Simulation summary

[HISS+SOC] CoGeTe (Pbca, No. 61), (001) surface plane, 16.5 Å film: computed bandgap energy = 1.06 eV [experiment: bulk CoGeTe (orthorhombic, Pbca): band gap = 0.6 eV (approximate)]
[DFT-HSE06] Ca3Ga4Al2 (C2/m, No. 12), (010) surface plane, 6.6 Å film: computed bandgap energy = 0.00 eV
[HISS] Au5In2Sb2 (P-3m1, No. 164), (11-20) surface plane, 4.1 Å film: computed bandgap energy = 0.00 eV
[DFT-HSE06] MgZr2, (10-11) thin film, about 14 Å thick: computed bandgap energy = 0.00 eV
[HISS] InGaSSe (P2/m, No. 10), (100) surface plane, 14.2 Å film: computed bandgap energy = 0.00 eV
[HSE12] CoPt2Pd (R-3m), (11-20) surface, 5.4 Å film: computed bandgap energy = 0.00 eV
[N12-SX] Na2LiCoH6, (110) thin film, about 7 Å thick: computed bandgap energy = 4.08 eV
[rSCAN] CsCNSe (Pnma, No. 62): computed bandgap energy = 4.28 eV
[DFT-HSE06] BaCu2Al (Pmmn): computed bandgap energy = 0.00 eV
[r²SCAN+SOC] SrPd2InSi (P4/nmm, No. 129): computed bandgap energy = 0.00 eV
[DFT-PBEsol] Nb4W3Mo2 (P-3m1, No. 164), (10-10) surface plane, 15.6 Å film: computed bandgap energy = 0.00 eV
[DFT-PBEsol] ScZr2Zn6 (P6/mmm, No. 191), (10-10) surface plane, 19.2 Å film: computed bandgap energy = 0.00 eV